| compound | symmetry | system | method | remark | square-wire resistivity at 295 K and 5 nm linewidth [μΩ cm] | square-wire resistivity at 295 K and 10 nm linewidth [μΩ cm] | square-wire resistivity at 295 K and 20 nm linewidth [μΩ cm] | square-wire resistivity at 295 K and 50 nm linewidth [μΩ cm] |
|---|---|---|---|---|---|---|---|---|
| dinickel silicide | Pnma | no grain boundaries, completely diffuse surface scattering, orientation average | r²SCAN + a Boltzmann size-effect model | not checked against measurements; its bulk resistivity comes from a calculation that missed its lab check | 41.8 | 29.7 | 23.7 | 20.2 |